Computed values

Task: estimate the DFT (r2SCAN) result for LiCa<sub>2</sub>IO<sub>6</sub> (P2<sub>1</sub>/c, no. 14).
Answer: elastic modulus c<sub>11</sub> 172 GPa, elastic modulus c<sub>12</sub> 48.5 GPa, elastic modulus c<sub>13</sub> 68.9 GPa, elastic modulus c<sub>22</sub> 142 GPa, elastic modulus c<sub>23</sub> 68.2 GPa and elastic modulus c<sub>33</sub> 143 GPa

Q: What does DFT (r2SCAN) give for CsN<sub>3</sub>O<sub>4</sub> (Pca2<sub>1</sub>, no. 29)?
A: The elastic modulus c<sub>11</sub> is 30.4 GPa, the elastic modulus c<sub>12</sub> is 7.1 GPa, the elastic modulus c<sub>13</sub> is 9.5 GPa, the elastic modulus c<sub>22</sub> is 22.6 GPa, the elastic modulus c<sub>23</sub> is 8.6 GPa and the elastic modulus c<sub>33</sub> is 24.7 GPa.

Task: estimate the r2SCAN+rVV10 result for Bi<sub>2</sub>Sn<sub>3</sub>S<sub>6</sub> (bismuth tin sulfide) (C2/m, no. 12).
Answer: elastic modulus c<sub>11</sub> 53.1 GPa, elastic modulus c<sub>12</sub> 32.0 GPa, elastic modulus c<sub>13</sub> 21.6 GPa, elastic modulus c<sub>22</sub> 89.0 GPa, elastic modulus c<sub>23</sub> 21.4 GPa and elastic modulus c<sub>33</sub> 59.2 GPa

Task: estimate the r2SCAN+rVV10 result for ZnIn<sub>2</sub>Se<sub>2</sub>S<sub>2</sub> (P1, no. 1).
Answer: elastic modulus c<sub>11</sub> 53.6 GPa, elastic modulus c<sub>12</sub> 34.7 GPa, elastic modulus c<sub>13</sub> 31.3 GPa, elastic modulus c<sub>22</sub> 55.8 GPa, elastic modulus c<sub>23</sub> 31.4 GPa and elastic modulus c<sub>33</sub> 58.3 GPa

Task: estimate the r2SCAN+rVV10 result for C<sub>14</sub>H<sub>18</sub>Br<sub>2</sub>N<sub>2</sub>Pd (P-1, no. 2).
Answer: elastic modulus c<sub>24</sub> 4.9 GPa, elastic modulus c<sub>25</sub> -0.9 GPa, elastic modulus c<sub>26</sub> -5.6 GPa, elastic modulus c<sub>34</sub> 3.0 GPa, elastic modulus c<sub>35</sub> 1.9 GPa and elastic modulus c<sub>36</sub> -0.5 GPa

Q: What does DFT (r2SCAN) give for HfPdIn intermetallic (P-62c, no. 190)?
A: The elastic modulus c<sub>11</sub> is 226 GPa, the elastic modulus c<sub>12</sub> is 104 GPa, the elastic modulus c<sub>13</sub> is 109 GPa, the elastic modulus c<sub>33</sub> is 182 GPa and the elastic modulus c<sub>44</sub> is 84.9 GPa.

Q: What does DFT (r2SCAN) give for Mg<sub>3</sub>RhIr<sub>2</sub>Ga<sub>3</sub> intermetallic (P-62m, no. 189)?
A: The elastic modulus c<sub>11</sub> is 236 GPa, the elastic modulus c<sub>12</sub> is 120 GPa, the elastic modulus c<sub>13</sub> is 86.3 GPa, the elastic modulus c<sub>33</sub> is 172 GPa and the elastic modulus c<sub>44</sub> is 55.4 GPa.

Q: What does r2SCAN+rVV10 give for C<sub>6</sub>H<sub>6</sub>CdN<sub>8</sub>O<sub>4</sub> (C2/c, no. 15)?
A: The elastic modulus c<sub>11</sub> is 69.8 GPa, the elastic modulus c<sub>12</sub> is 17.0 GPa, the elastic modulus c<sub>13</sub> is 20.9 GPa, the elastic modulus c<sub>22</sub> is 20.2 GPa, the elastic modulus c<sub>23</sub> is 22.8 GPa and the elastic modulus c<sub>33</sub> is 41.4 GPa.

Q: What does DFT (r2SCAN) give for hexagonal LiCdBO<sub>3</sub>?
A: The elastic modulus c<sub>11</sub> is 191 GPa, the elastic modulus c<sub>12</sub> is 75.5 GPa, the elastic modulus c<sub>13</sub> is 56.7 GPa, the elastic modulus c<sub>33</sub> is 132 GPa and the elastic modulus c<sub>44</sub> is 11.3 GPa.

Q: What does DFT (r2SCAN) give for Hf<sub>6</sub>Zn<sub>6</sub>N (hafnium zinc nitride) (Fd-3m, no. 227)?
A: The elastic modulus c<sub>11</sub> is 218 GPa, the elastic modulus c<sub>12</sub> is 77.5 GPa and the elastic modulus c<sub>44</sub> is 68.6 GPa.

Task: estimate the DFT (r2SCAN) result for Mg<sub>6</sub>RhPt<sub>2</sub> intermetallic (P-3m1, no. 164).
Answer: elastic modulus c<sub>11</sub> 164 GPa, elastic modulus c<sub>12</sub> 71.3 GPa, elastic modulus c<sub>13</sub> 34.9 GPa, elastic modulus c<sub>33</sub> 170 GPa, elastic modulus c<sub>44</sub> 17.3 GPa and elastic modulus c<sub>14</sub> -17.6 GPa

Task: estimate the DFT (r2SCAN) result for TiRh2Zn (Fm-3m).
Answer: elastic modulus c<sub>11</sub> 323 GPa, elastic modulus c<sub>12</sub> 159 GPa and elastic modulus c<sub>44</sub> 107 GPa